{"formula": "dissociative ionization of gas-phase TaF(NH2) by electron impact to give Ta(NH2)⁺ + F + 2e⁻", "xc": "ωB97M-V//ωB97X-D3(BJ)", "remark": "not checked against measurements; a ground state's spin is unsure", "minimum energy thermochemically required for the reaction at 0 K [eV]": 13.55}